Simulation summary

We ran r²SCAN on orthorhombic In2Mg5Si2 (#64) and found that its volume-normalised absorption cross-section of a small spherical particle in water over 400–700 nm is 10 μm²/μm³ and its volume-normalised absorption cross-section of a small spherical particle in water over 700–1350 nm is 3.0 μm²/μm³.
We ran r2SCAN+rVV10 on rhombohedral Ba3As2S8 (#166) and found that its G-modulus is 20.3 GPa, its E is 52.6 GPa, its Poisson's ratio is 0.30, its D_calc is 3.97 g cm⁻³, its inverse volume compressibility is 43.2 GPa and its A_U is 0.55.
We ran r²SCAN on tetragonal PtNbTa2 (#131) and found that its formation energy per atom is -0.46 eV/atom.
When orthorhombic MnLiF5 (#59) is calculated with r2SCAN+U, the m_e*[001] is 0.39 m_0 and the m_e* along a is 27 m_0.
We ran r²SCAN on tetragonal ordered Mg2Sn0.5Si0.5 (#123) and found that its electron effective mass m_n* (density of states) is 0.27 m_0, its conduction band effective density of states N_c at 300 K is 3.6e+18 per cm³, its energy distance from the lowest conduction band to the next is 0.20 eV, its hole effective mass is 0.31 m_0, its hole DOS mass m_dh is 1.0 m_0 and its N_V (300 K) is 2.6e+19 per cm³.
When Hf5ZrZn6 (Immm) is calculated with r²SCAN, the volume-normalised absorption cross-section of a small spherical particle in water over 400–700 nm is 13 μm²/μm³ and the volume-normalised absorption cross-section of a small spherical particle in water over 700–1350 nm is 4.0 μm²/μm³.
We ran r2SCAN shifted to the HSE06 gap on orthorhombic AgNa3S2 (#72) and found that its refractive index for 589 nm light polarised parallel to the a-axis is 2.09, its RI at 589 nm (along b) is 2.08 and its index of refraction along c at a wavelength of 589 nm is 2.03.
When C10H16AgF6N4P (C2/c) is calculated with r2SCAN+rVV10, the volume is 9.6 Å³ per atom.
We ran r²SCAN on Li4HoTm3S8 (R-3m) and found that its electron effective mass m_n* (density of states) is 1.1 m_0, its conduction band effective density of states N_c at 300 K is 2.8e+19 per cm³, its energy distance from the lowest conduction band to the next is 0.00 eV, its hole effective mass is 0.95 m_0, its hole DOS mass m_dh is 2.8 m_0 and its N_V (300 K) is 1.2e+20 per cm³.
When tetragonal CuZrGeAs (#129) is calculated with r²SCAN, the imaginary part of the dielectric constant due to interband transitions at 3 eV is 16 and the imaginary part of the dielectric constant due to interband transitions at 5 eV is 11.
When rhombohedral HgNa4Sb2 (#166) is calculated with r2SCAN+rVV10, the volume is 33.0 Å³ per atom.
When triclinic PbMoO6Se (#2) is calculated with r²SCAN, the G-modulus is 22.5 GPa, the E is 58.5 GPa, the Poisson's ratio is 0.30, the D_calc is 5.98 g cm⁻³, the inverse volume compressibility is 41.7 GPa and the A_U is 1.5. In the lab, PbMoO6Se (triclinic) shows a density of 6.071 g/cm³ (calculated from X-ray cell).
When monoclinic Ga2Sr3S6 (#15) is calculated with r2SCAN shifted to the HSE06 gap, the long-wavelength refractive index is 2.17, the high-frequency dielectric constant is 4.73, the 589 nm refractive index is 2.25, the Δn (long-wavelength limit) is 0.065, the Δn at 589 nm is 0.073 and the Abbe coefficient is 21.
We ran r²SCAN on BaAgInSn2 (I-4m2) and found that its main component V_zz of the EFG tensor at Ba is 2.93 ×10²¹ V/m², its asymmetry parameter η of the Ba EFG tensor is 0.00, its absolute value of eQV_zz/h at the barium nucleus is 16.7 MHz, its highest zero-field quadrupole resonance frequency of the Ba nuclei is 8.35 MHz, its main component V_zz of the EFG tensor at Ag is -3.69 ×10²¹ V/m² and its asymmetry parameter η of the Ag EFG tensor is 0.00.
When orthorhombic ordered LaSe0.2S0.8 (#71) is calculated with r2SCAN+rVV10, the imaginary part of the dielectric constant due to interband transitions at 0.5 eV is 11, the imaginary part of the dielectric constant due to interband transitions at 0.75 eV is 5.8, the imaginary part of the dielectric constant due to interband transitions at 1 eV is 3.3, the imaginary part of the dielectric constant due to interband transitions at 1.25 eV is 2.2, the imaginary part of the dielectric constant due to interband transitions at 1.5 eV is 1.9 and the imaginary part of the dielectric constant due to interband transitions at 2 eV is 1.6.
We ran r2SCAN+rVV10 on monoclinic OsTl2Br4Cl2 (#12) and found that its first-neighbor distance r(Os–Cl) is 2.30 angstrom, its first-neighbor distance r(Os–Br) is 2.50 angstrom and its first-neighbor distance r(Tl–Cl) is 3.33 angstrom.